- CoSc2 [I4/mcm]: r2SCAN density 4.40 g/cm³, formation energy ΔEcp relative to the most competing phases 63 meV atom⁻¹, density of states at the Fermi energy 0.97 per eV per atom
- AuPdLi2 [I4/mmm]: r2SCAN density 9.32 g/cm³, formation energy ΔEcp relative to the most competing phases -12 meV atom⁻¹, cohesive energy of the solid 3.16 eV per atom, density of states at the Fermi energy 0.22 per eV per atom
- Na3O3N [Cmm2]: r2SCAN density 2.35 g/cm³, formation energy ΔEcp relative to the most competing phases 49 meV atom⁻¹, cohesive energy of the solid 3.45 eV per atom [experiment: Na3O3N (anti-perovskite type, Pm-3m): density 2.2 g/cm³ (measured density)]
- Sb2SiS3F4 [R3]: r2SCAN+rVV10 density 3.48 g/cm³, cohesive energy of the solid 4.09 eV per atom